{"compound": "(100) face of Si0.5Ge0.5 with a dimer reconstruction of 2×1 periodicity and one chemisorbed chlorine per dimer atom", "system": "one impact of a neutral 35 eV Ar atom, incidence 0° from the normal, target 0.1 Å from the outermost atom, Cl, straight path 0.10 Å from Cl elevated 2.0 Å above the top and 0.75 Å from Ge at the top, T_slab = 0 K, depth counted down from the host's highest atom, negative above", "method": "r2SCAN molecular dynamics", "remark": "one trajectory, not a mean", "potential energy gained by the system at time 1 fs [eV]": -0.01, "potential energy gained by the system at time 6 fs [eV]": 0.07, "potential energy gained by the system at time 11 fs [eV]": 1.05, "potential energy gained by the system at time 16.2 fs [eV]": 7.21, "potential energy gained by the system at time 21.4 fs [eV]": 18.79, "potential energy gained by the system at time 25.9 fs [eV]": 16.27}
{"compound": "O vacancy with added 2 H near the interface of SiO2 on the polar faces of 4H-SiC", "system": "in a-SiO2 5.0 Å from interface 1, the Si-face 4H-SiC(0001)/a-SiO2 interface", "method": "HISS", "remark": "one site in one model; a metastable level in HSE06; the passivant doesn't stay bonded at the defect; the same calculation in HSE06 missed its lab check", "+4/+3 CTL referenced to the 4H-SiC VBM [eV]": 0.15, "+2/+1 CTL referenced to the 4H-SiC VBM [eV]": 2.17}